DFT results

Al<sub>7</sub>GaN<sub>8</sub> (space group Cm), Re-on-Al substitution, ordered alloy, Wyckoff position 4b, coordinated by 4 N at an average distance of 1.89 Å | DD-RSH-CAM (remark: a charge may not be stable) | lowest stable charge state q -2 e
A-La<sub>2</sub>O<sub>3</sub>, F-on-O substitution next to a Si-on-La substitution, charge +1, spin 1/2, on the O site with 6 La at a mean 2.73 Å, about C1 symmetry, nucleus: La with 7 O at 2.40 to 2.86 Å, 3.8 Å from the atom with the most spin | r2SCAN on HSE06 geometries (remark: hardly checked against measurements for such a metal; this charge is never the stable one; the cell is far too small for this state; the orbital term is left out, and may be large; the isotropic part lacks core polarization) | isotropic part of the ¹³⁹La hyperfine tensor 39.6 MHz | ¹³⁹La dipolar hyperfine term A<sub>dip</sub> (A∥ = A<sub>iso</sub> + 2A_dip) 10.2 MHz
gas-phase ion-pair formation e⁻ + NbPhCl4 → NbCl4⁻ + Ph⁺ + e⁻ | ωB97M-V//ωB97X-D3(BJ) (remark: not checked against measurements; far from the other functionals) | thermochemical threshold E<sub>th</sub>(0 K) 7.38 eV
Q³ α-cristobalite SiO<sub>2</sub>(101) surface (4.9 SiOH nm⁻²), band of the umbrella of CH3 bonded to In (2 modes per cell) at the reacting site after the step O-SiMe3* + InMe3 → O-InMe2* + SiMe4 (earlier: SiMe3(NMe2) binds at O-H and loses NMe2 as HNMe2), simulation cell of 1.6 nm² | GGA-PBEsol (remark: not checked against measurements; another conformer than in r2SCAN+rVV10; the product may have lower forms; rough, from few k-points) | IR intensity per cell summed over both in-plane directions 1.5 km/mol
interstitial H near the orthorhombic Hf<sub>0.5</sub>Zr<sub>0.5</sub>O<sub>2</sub>(100)/amorphous SiO<sub>2</sub> interface, on the a-SiO<sub>2</sub> side, 1.8 Å from interface 1, bonds: 1 O at charge +1, 1 Si at charge -1 | HSE (remark: one site in one model) | net spin polarization N↑ − N↓ in charge state -1 0.00 Bohr magnetons | shortest bond distance from the H atom, to a neighbouring Si, charge state -1 1.469 Å | Q(H) from IAO analysis, charge state -1 -0.17 e
bare GaN(10-10), reaction WF6 → WF5* + F* (dissociative adsorption), 0.99 nm² cell | rev-vdW-DF2//r2SCAN+rVV10 (remark: not checked against measurements) | adsorption energy prior to reaction, negative for binding -2.00 eV | ΔE<sub>rxn</sub> from the separated reactants to the product -1.99 eV
4-hydroxypent-3-en-2-one (acetylacetone enol) adsorbed on the bare NiO (100) facet, adsorbed without dissociation, 0.73/nm² | r2SCAN+rVV10 (remark: no Hubbard U) | surface deformation energy 0.08 eV | energy cost of distorting the adsorbate from its free geometry to its adsorbed geometry 0.04 eV | interaction energy of the deformed adsorbate and surface -1.39 eV | dispersion component of the adsorption energy from the nonlocal correlation functional -0.51 eV
β-Ga<sub>2</sub>O<sub>3</sub> (space group C2/m), Be-on-Ga substitution next to a Zr-on-Ga substitution, +1 charge state, spin-1/2, at Ga sites with 4 and 6 O neighbors at average distances of 1.84 and 2.00 Å respectively, near-C1 symmetry | PBEsol on HSE06 geometries | spin population summed over all Be atoms -0.01 electrons | spin population summed over all Ga atoms -0.01 electrons | spin population summed over all O atoms 1.02 electrons | spin population summed over all Zr atoms 0.00 electrons
amorphous In-Ga mixed oxide with a molar In-to-Ga ratio of 3:1, O atom (bonded to 3 In and 1 Ga at 1.97 to 2.32 Å), defect-free, melt-quenched sample 6 | HSE06 on r2SCAN geometries (remark: such values missed their lab check; a learned potential made the glass) | NQCC C_Q for ¹⁷O 2.52 MHz
YAG (Y3Al5O12) (space group Ia-3d), interstitial Cl | DD-RSH-CAM (remark: a lower state may be missing; the host's gap may be too wide; the guest may have taken a host atom's site; this method missed its lab check) | (+2/+3) defect level above the top of the valence band 2.14 eV | (+1/+2) defect level above the top of the valence band 2.50 eV | (0/+1) defect level above the top of the valence band 3.78 eV | (0/+1) defect level below the bottom of the conduction band 4.30 eV
reactant complex of the gas-phase insertion ScCp2Cl + SiCl2 → Sc(SiCl3)Cp2, multiplicity = 1 | ωB97X-D3(BJ) | entropy with respect to the infinitely separated reactants (298 K, 1 bar) -201.0 J/(mol K) | r(Sc–Cl) for the extra bond linking the two reactants 2.58 Å | MBO of the extra Sc–Cl bond between the two reactants 0.51 | total Hirshfeld charge of the reactant 1 fragment 0.10 e
zircon-type HfSiO<sub>4</sub>, N-on-O substitution next to a Ti-on-Hf substitution, charge +1, atom: Ti with 7 O at 1.93 to 2.47 Å and 1 N at 2.16 Å, part of the defect | r2SCAN ΔSCF (remark: such values missed their lab check, which had only other elements) | Ti 2p core-level binding energy shift relative to substitutional Ti on the Hf site in charge state 0 -0.22 eV | initial-state component of the Ti 2p XPS chemical shift, referenced to titanium substituting for hafnium in the 0 charge state -0.25 eV | Ti 2p XPS shift due to final-state effects (referenced to titanium substituting for hafnium in the 0 charge state) 0.03 eV